Computed values

crystal, case, method, remark, formation energy at the most stable site in charge state +1 [eV], "minimum E_form over sites (q = -1, non-hydride structures omitted at q = -1) [eV]"
H_i in a-In-Ti-O (In:Ti = 5:1), "Δμ = 0 relative to ½H2, E_F = CBM, sample 6 with 155 atoms", DFT-r2SCAN, a learned potential made the glass; not checked against measurements, -1.31, 0.92